| Compound | Space group | Case | Functional | Remark | Result |
|---|---|---|---|---|---|
| 2H-WSSe | - | 2D form, 1 layer | rev-vdW-DF2 | doubtful | electron affinity 3.51 eV |
| (0 0 1)-oriented C49 titanium disilicide surface | - | 3.6 Å film | LDA | doubtful: it includes the strain energy of another functional's geometry | surface energy 2.02 J/m² |
| yttrium hafnate | C2/m, no. 12 | - | HSE06@PBE | - | calculated band gap 5.97 eV |
| HfZrS4 | P-3m1, no. 164 | neutral missing sulfur atom (site 4 of 4), 36-atom cell, from the pure elements | PBE+D3(BJ) | - | formation energy 4.09 eV |
| MgNiF4 | Cmmm | - | HSE06 | - | magnetic moment 0.33 μB per atom |
| NbW2S6 | - | 2D form | PBEsol | - | work function 5.81 eV |
| Ga4AlPAs4 | Cm | neutral P-on-As antisite (site 1 of 4), 30-atom cell | PBEsol | - | calculated widest gap near the Fermi level 0.808 eV; calculated gap between filled and empty levels 0.808 eV |
| ScInN2 | P4/mmm, no. 123 | - | r2SCAN | doubtful: it includes the strain energy of another functional's geometry | formation energy -1.02 eV per atom |